At the GGA-PBE level, Cd3HgTe4 (Pm-3m) (remark: doubtful: it includes the strain energy of another functional's geometry) shows an energy relative to the composition-weighted average of CdTe and HgTe in their Fm-3m forms of -0.362 meV atom⁻¹.

At the r²SCAN level, ordered Cd0.5Hg0.5Te (P4/mmm) (remark: doubtful: it includes the strain energy of another functional's geometry) shows an energy relative to the composition-weighted average of CdTe and HgTe in their Fm-3m forms of 1.773 meV atom⁻¹.